Simulation summary

reaction Al(N(CH3)2)2(Cp)* → Al(N(CH3)2)(Cp)* + N(CH3)2* on Al/Cu-terminated θ-CuAl2(101) by rev-vdW-DF2 (remark: this method missed its lab check) -> E_a,app (from the gas-phase reactant) -1.96 eV